Computed values

With r²SCAN+rVV10, we obtain for initially bare Ge(100), with buckled dimers (p(2×2)), after adsorbing 6.3 N per nm² (1.28 nm² cell) (remark: a rebuilt layer, which a real surface needn't reach; from a provisional projection) an average back-bond ICOHP to Ge before surface modification (bonds that stay intact, surface Ge that receives 2 added N) of -4.74 eV and an average back-bond ICOHP to Ge after surface modification (unbroken bonds, surface Ge with 2 added N) of -4.96 eV.